[r2SCAN meta-GGA] YCuBi2 (space group No. 129): volume = 25 Å³/atom
[r2SCAN+rVV10] Ag2TeSe3 (space group No. 185): volume = 24 Å³/atom
[DFT (PBE)] Ba3ScS4Br (space group No. 140): volume = 29 Å³/atom
[r2SCAN meta-GGA] La2NiSnO6 (space group No. 14): volume = 13 Å³/atom